compound	symmetry	theory	result
FrFeSn2O6	P2/c	r²SCAN+U	calculated density 5.42 g/cm3
Ni3SrP3	Pm-3n, No. 223	r²SCAN	calculated density 5.04 g/cm3; decomposition energy ΔE_d (compound minus competing phases) 97 meV/atom; cohesive energy 4.38 eV per atom; DOS at the Fermi level 0.60 per eV per atom
Eu2CaH6	P-62m, No. 189	r²SCAN+rVV10	calculated density 5.13 g/cm3; decomposition energy ΔE_d (compound minus competing phases) 8 meV/atom; cohesive energy 3.04 eV per atom
HgIBr	Cmc2_1, No. 36	r²SCAN+D4	calculated density 6.07 g/cm3; decomposition energy ΔE_d (compound minus competing phases) 5 meV/atom